- Ni3Cu4 in No. 139, at 16 GPa: DFT-LDA calculated band gap 0.00 eV
- TiZr2O6 in No. 71, at 10 GPa: DFT-LDA calculated band gap 1.84 eV
- SiGe in No. 156, (11-20) biaxial strain, ε_∥ = +3%, ε_⊥ = 0: r²SCAN calculated band gap 0.37 eV [experimental value: Si0.5Ge0.5 (alloy, amorphous): optical gap = 1.43 eV (film, hydrogenated a-Si,Ge:H, about 50 at.% Ge, magnetron sputtered, Tauc plot)]
- Pb2ZnF6 in No. 139: rVV10 calculated band gap 3.42 eV
- AuBr (gold monobromide), 2D form: PBE0@PBE calculated band gap 3.78 eV
- MgAlPO5 in No. 14, +2.25% shear deformation between [010] and [001]: GGA-PBEsol calculated band gap 5.08 eV
- Sb2SeTe2, sheet: MS2 calculated band gap 0.68 eV
- CdSb in P4/mmm, on the lattice of InSb: SCAN calculated band gap 0.00 eV [experimental value: unstrained CdSb (Pbca): band gap = 0.46 eV (298 K)]